First-principles data

Ir3Ni3Cd8 (C2/m, no. 12) by SevenNet-0 (machine-learned potential) (remark: without LO-TO splitting) → highest-frequency Γ mode without LO–TO splitting 196 cm⁻¹
BaSrPb2O6 (Fm-3m, no. 225) by WC (remark: without LO-TO splitting) → highest-frequency Γ mode without LO–TO splitting 671 cm⁻¹
LiMg (P-6m2), -0.75% biaxial strain in the (10-10) plane by CHGNet 0.3.0 (machine-learned potential) (remark: without LO-TO splitting) → highest-frequency Γ mode without LO–TO splitting 298 cm⁻¹
manganese aluminum (Pm-3m, no. 221) by vdW-DF-cx (remark: without LO-TO splitting) → highest-frequency Γ mode without LO–TO splitting 344 cm⁻¹
CdZnO2 (P3m1), -2.25% biaxial strain in the (0001) plane, other dimensions held by DFT (PBEsol) (remark: without LO-TO splitting) → highest-frequency Γ mode without LO–TO splitting 576 cm⁻¹
Zn4TeSe3 (P-43m, no. 215) by PET-OMat-S+D3(BJ) (machine-learned potential) (remark: without LO-TO splitting) → highest-frequency Γ mode without LO–TO splitting 207 cm⁻¹
CdPbS2 (P-4m2) by MACE-MPA-0 (machine-learned potential) (remark: without LO-TO splitting) → highest-frequency Γ mode without LO–TO splitting 231 cm⁻¹
PdCoGeSi (Pm, no. 6) by PET-OMat-S (machine-learned potential) (remark: without LO-TO splitting) → highest-frequency Γ mode without LO–TO splitting 368 cm⁻¹